With r2SCAN+U, we obtain for LiCrTiO4 (Imma) a largest atomic moment of 2.41 μB, a magnetisation of 0.00 T and a lead of parallel spins over the best other order of -21.8 meV per magnetic atom.

With r2SCAN+U, we obtain for MnBrCl (Pmn21, orthorhombic) a largest atomic moment of 4.49 μB, a magnetisation of 0.00 T and a lead of parallel spins over the best other order of -26 meV per magnetic atom.

With DFT-r2SCAN, we obtain for LiMgTiRuO6 (R3, rhombohedral) a largest atomic moment of 1.46 μB, a magnetisation of 0.00 T and a lead of parallel spins over the best other order of -42 meV per magnetic atom.

With DFT-r2SCAN, we obtain for CsCu3CdF12 (R3m) a largest atomic moment of 1.17 μB, a magnetisation of 0.00 T and a lead of parallel spins over the best other order of -113 meV per magnetic atom.

Calculations on cubic Mn2RuSn (F-43m, cubic) with DFT-r2SCAN yield a largest atomic moment of 3.78 μB, a magnetisation of 0.00 T, a size of the spin polarisation at Fermi level of 0.0 % and a lead of parallel spins over the best other order of -21 meV per magnetic atom.

With r2SCAN+rVV10, we obtain for ScUS3 (Cmcm, orthorhombic) a largest atomic moment of 2.42 μB, a magnetisation of 0.00 T and a lead of parallel spins over the best other order of -19 meV per magnetic atom.

With PBE+U, we obtain for Cs2CrCl4 (Cmce, orthorhombic) (remark: the magnetic order is undecided) a largest atomic moment of 3.47 μB, a magnetisation of 0.19 T and a lead of parallel spins over the best other order of 0.0 meV per magnetic atom.

Calculations on U2O2Cl5 (C2/m, monoclinic) with DFT-r2SCAN yield a largest atomic moment of 1.64 μB, a magnetisation of 0.00 T and a lead of parallel spins over the best other order of -7 meV per magnetic atom.

Calculations on Gd2BeSi2 (P4/mbm, tetragonal) with DFT-r2SCAN yield a largest atomic moment of 7.12 μB, a magnetisation of 0.00 T, a size of the spin polarisation at Fermi level of 0.0 % and a lead of parallel spins over the best other order of -26 meV per magnetic atom.

Calculations on CmHf2Ta2C5 (C2/m, monoclinic) with DFT-r2SCAN yield a largest atomic moment of 6.13 μB, a magnetisation of 0.00 T, a size of the spin polarisation at Fermi level of 0.0 % and a lead of parallel spins over the best other order of -18 meV per magnetic atom.

With r2SCAN+U, we obtain for Sr3V2Re2O12 (P4/mmm) a largest atomic moment of 1.03 μB, a magnetisation of 0.00 T, a size of the spin polarisation at Fermi level of 0.0 % and a lead of parallel spins over the best other order of -19 meV per magnetic atom.

Calculations on NpSeS (Cmcm) with DFT-r2SCAN (remark: the magnetic order is undecided) yield a largest atomic moment of 3.53 μB, a magnetisation of 0.61 T, a size of the spin polarisation at Fermi level of 91 % and a lead of parallel spins over the best other order of 2 meV per magnetic atom.

Calculations on SrMn2P2 (I4/mmm, tetragonal) with r2SCAN+rVV10 yield a largest atomic moment of 3.59 μB, a magnetisation of 0.00 T and a lead of parallel spins over the best other order of -433 meV per magnetic atom.

Calculations on MnPtGa4 (P42/mmc, tetragonal) with DFT-r2SCAN yield a largest atomic moment of 3.10 μB, a magnetisation of 0.00 T, a size of the spin polarisation at Fermi level of 0.0 % and a lead of parallel spins over the best other order of -136 meV per magnetic atom.

With DFT-PBE, we obtain for MnGa2 (P4/mmm, tetragonal) a largest atomic moment of 2.27 μB, a magnetisation of 0.00 T, a size of the spin polarisation at Fermi level of 0.0 % and a lead of parallel spins over the best other order of -25 meV per magnetic atom.

Calculations on Mn2TaAs2F3 (Cm, monoclinic) with r2SCAN+rVV10 yield a largest atomic moment of 3.79 μB, a magnetisation of 0.00 T and a lead of parallel spins over the best other order of -301 meV per magnetic atom.

With DFT-r2SCAN, we obtain for EuZnGaO4 (R3m, rhombohedral) (remark: the magnetic order is undecided) a largest atomic moment of 5.95 μB, a magnetisation of 0.79 T and a lead of parallel spins over the best other order of 0.0 meV per magnetic atom.

Calculations on FeRhIr (Cmcm, orthorhombic) with DFT-r2SCAN yield a largest atomic moment of 3.21 μB, a magnetisation of 0.00 T, a size of the spin polarisation at Fermi level of 0.0 % and a lead of parallel spins over the best other order of -40.6 meV per magnetic atom.

Calculations on CrB3O6 (Ibam, orthorhombic) with DFT-PBE yield a largest atomic moment of 2.38 μB, a magnetisation of 0.00 T and a lead of parallel spins over the best other order of -3 meV per magnetic atom.

With DFT-PBE, we obtain for Gd2S3 (P42/nmc, tetragonal) a largest atomic moment of 6.91 μB, a magnetisation of 0.00 T and a lead of parallel spins over the best other order of -2 meV per magnetic atom.

Calculations on Gd4N2S3 (Pnnm) with DFT-PBE yield a largest atomic moment of 6.77 μB, a magnetisation of 0.00 T and a lead of parallel spins over the best other order of -9 meV per magnetic atom.

Calculations on Gd4Th3O12 (P-1) with DFT-r2SCAN yield a largest atomic moment of 6.86 μB, a magnetisation of 0.00 T and a lead of parallel spins over the best other order of -2 meV per magnetic atom.

With DFT-r2SCAN, we obtain for HgF2 (P-6m2, hexagonal) (remark: the magnetic order is undecided) a largest atomic moment of 0.06 μB, a magnetisation of 0.01 T, a size of the spin polarisation at Fermi level of 73 % and a lead of parallel spins over the best other order of 2 meV per magnetic atom.

Calculations on OsO2F (P21/c, monoclinic) with r2SCAN+rVV10 yield a largest atomic moment of 0.82 μB, a magnetisation of 0.00 T and a lead of parallel spins over the best other order of -127 meV per magnetic atom.